Calculated properties

Crystal	Symmetry	System	lab value	Functional	Remark	Result
Al2MgGe2	P-3m1	-	-	DFT (r2SCAN)	-	cell volume per atom 19.6 Å³ per atom
YLiH4	P-42c	-	-	r2SCAN+U ΔSCF, scaled to measurement	in a strongly distorted host	estimated E_abs (Ce³⁺, lowest 4f→5d) 1.89 eV
Li8Mg	I4/mmm	(110) surface	-	DFT (r2SCAN)	-	γ_surf 0.51 J m⁻²
HgCu(100) slab	P4/nmm	-	-	DFT (r2SCAN)	-	electron work function 4.17 eV
CaNa2SiO4	P213	-	density 2.79 g/cm³ (isometric)	DFT (r2SCAN)	-	calculated density 2.87 g/cc; atomization energy per atom 5.14 eV per atom
HfTmRbSe4	P-1	-	-	hybrid DFT (HSE06)	4f levels left out	computed Eg^dir 2.19 eV
LaPtN	P42/mmc	(101) surface	-	DFT (r2SCAN)	-	electron work function 2.26 eV
Fe5Sb2Te2	P42/m	-	-	DFT (r2SCAN)	-	max. atomic moment 2.89 μB; saturation magnetisation μ_0M_s 0.87 T; Fermi-level spin polarization magnitude 1 %; energy by which FM order is favored over the best competing order 16 meV per magnetic atom
CsTh2P3	P-3m1	-	-	hybrid DFT (HSE06)	-	formation energy -1.30 eV per atom
WCrO4(111) slab	P21/c	-	-	r2SCAN+U	-	γ_surf 1.25 J m⁻²
Zn14CdMnGe16As24P8	P1	-	-	DFT (r2SCAN)	-	computed E_gap 0.88 eV
OsSn7Si16O48	P2	-	-	DFT (r2SCAN)	-	formation energy -2.53 eV per atom